First-principles data

At the r2SCAN level, NaMg2AlS4 (I-42m) shows a lattice constant a of 5.980 Å, a lattice constant c of 10.15 Å, a density of 2.076 g/cm³ and a mean distance to the nearest neighbour of 2.364 Å.
At the SevenNet-0 (machine-learned potential) level, LaRhP (P63/mmc) (remark: without LO-TO splitting) shows a top optical phonon of 254 cm-1.
At the LDA level, TiNbMoZn (P4mm) shows a density of states within about 0.2 eV of the Fermi level of 0.812 states/eV per atom and a mean Fermi velocity of 3.010 10⁵ m/s.
At the PBEsol level, Nb2WMo (Fm-3m) shows a lowest optical phonon at the zone centre (negative if imaginary) of 178.5 cm⁻¹.
At the r2SCAN level, PtAu5 (Cmmm) shows a volume of 17.1 Å³/atom.
According to PET-MAD-S 1.6 (machine-learned potential), ZnCd4S2Te3 (R3m) has a shear modulus (Hill average) of 16.31 GPa, a Young's modulus (Hill average) of 43.77 GPa, an elastic constant C11 of 71.86 GPa, an elastic constant C12 of 33.11 GPa, an elastic constant C13 of 30.91 GPa and an elastic constant C33 of 82.23 GPa.
At the r2SCAN level, Ti2WSi6 (C222) shows a density of states within about 0.2 eV of the Fermi level of 0.261 states/eV per atom.
At the PBEsol level, Zn2HgO3 (R-3m) shows an energy of formation of -1.02 eV/atom.